Simulation summary

Task: estimate the DFT (PBE) result for CdSiO3 [R-3c].
Answer: formation energy per atom -1.83 eV/atom
Measurements on CdSiO3 (monoclinic, P21/c) find a formation enthalpy of -1189 kJ/mol (298 K).

Q: What does DFT (PBEsol) give for ordered PbSe0.5Te0.5 [Imma]?
A: The formation energy per atom is -0.43 eV/atom.

Q: What does MS2 give for Cd2SSe [R-3m] (remark: doubtful: it includes the strain energy of another functional's geometry)?
A: The formation energy per atom is -0.50 eV/atom.

Task: estimate the DFT (PBEsol) result for In6Se7 [P21/m].
Answer: formation energy per atom -0.48 eV/atom

Q: What does DFT (PBE) give for Nb3Hf2N5 [R-3m] (remark: doubtful: it includes the strain energy of another functional's geometry)?
A: The formation energy per atom is -1.45 eV/atom.

Q: What does DFT (PBE) give for Al2In4As3Sb3 [P3m1] (remark: doubtful: it includes the strain energy of another functional's geometry)?
A: The formation energy per atom is -0.18 eV/atom.

Q: What does r2SCAN meta-GGA give for AgAs2 [I4/mmm] (remark: doubtful: it includes the strain energy of another functional's geometry)?
A: The formation energy per atom is 0.30 eV/atom.

Q: What does DFT (PBEsol) give for ordered Cd0.5Zn0.5W2O5 [Amm2]?
A: The formation energy per atom is -1.56 eV/atom.

Q: What does DFT (PBE) give for ordered Ga0.5Al0.5N [P3m1]?
A: The formation energy per atom is -0.91 eV/atom.

Q: What does DFT (PBEsol) give for Co2AgCu3 [Pm]?
A: The formation energy per atom is 0.21 eV/atom.

Task: estimate the r2SCAN meta-GGA result for Nb5CN4 [R-3m].
Answer: formation energy per atom -1.08 eV/atom

Q: What does MACE-MPA-0 (machine-learned potential) give for Ga2HgSr2O6 [R-3m]?
A: The formation energy per atom is -1.82 eV/atom.

Q: What does SevenNet-0 (machine-learned potential) give for SnZrSi2O8 [Immm]?
A: The formation energy per atom is -2.42 eV/atom.

Q: What does DFT-LDA give for PtK2C2 [P-3m1] (remark: doubtful: it includes the strain energy of another functional's geometry)?
A: The formation energy per atom is -0.03 eV/atom.

Q: What does DFT (PBE) give for β-Sn3N4?
A: The formation energy per atom is 0.33 eV/atom.

Q: What does SevenNet-l3i5 (machine-learned potential) give for Cd6SeSTe4 [P3]?
A: The formation energy per atom is -0.51 eV/atom.